Co₆NbTi (No. 187), neutral Co vacancy (site 1 of 2), 24-atom cell by PBEsol (remark: doubtful: the average over energy may be far from the value at the Fermi level itself, and can even change the other way) -> electronic DOS in a window of about ±0.4 eV centered on the Fermi energy 1.420 states/eV per atom
Fe₃La₂(101̄0) surface (No. 164), 10.5 Å film by PBEsol -> specific surface energy 1.5 J/m^2
TaGeTe4 (Cmc21), sheet, 1 layer by HSE06+D3(BJ) -> vacuum work function 4.5 eV
MoAl5 (C2/c), Y substituting for Mo, 1 in 6 by HSE06 -> electronic DOS in a window of about ±0.4 eV centered on the Fermi energy 0.194 states/eV per atom